Task: estimate the r2SCAN result for B interstitial near the SiO2/Si3N4 interface (1.1 Å into the amorphous Si3N4 from interface 2, bonded to 1 N + 2 O at charge +3, bonded to 1 N + 1 O + 1 Si at charge -1) (remark: one site in one model; the glass itself may hold the carrier; includes a wider rearrangement of the stack; its rebonding leaves an atom further out short of a bond; the same calculation in HSE06 missed its lab check).
Answer: thermodynamic transition level ε(+3/+1) relative to the valence band maximum of amorphous Si3N4 0.55 eV

Task: estimate the HSE06 result for near-interface nitrogen vacancy in a-Al2O3/a-Si3N4 (1.8 Å into the amorphous Si3N4 from interface 2, at a site bonded to 3 Si) (remark: one site in one model; this method missed its lab check).
Answer: thermodynamic transition level ε(+1/0) relative to the valence band maximum of amorphous Si3N4 2.84 eV, EC − Et (+1/0, a-Si3N4) 1.60 eV, thermodynamic transition level ε(+1/0) relative to the valence band maximum of amorphous Al2O3 4.98 eV, EC − Et (+1/0, a-Al2O3) 0.46 eV, thermodynamic transition level ε(0/-1) relative to the valence band maximum of amorphous Si3N4 2.92 eV and EC − Et (0/-1, a-Si3N4) 1.52 eV